## CuAu-ordered AsGa2Sb [#115]
HSE06 results
calculated E_g^dir: 0.246 eV
expt.: GaAs0.5Sb0.5 (alloy, F-43m): band gap = 0.81 eV

## 6H-SiC [P63mc], started as P63mc (form 2)
HSE06 results
calculated E_g^dir: 4.171 eV
expt.: SiC (3C, F-43m): smallest direct gap = 6.0 eV (298 K)

## γ-cesium lead trichloride, cell parameters taken from CsPbBr3
LDA results
calculated E_g^dir: 3.259 eV

## NbReS4 (niobium rhenium sulfide), 2D sheet, ε_biax = +1.2% in plane
HSE06@PBE results
calculated E_g^dir: 1.980 eV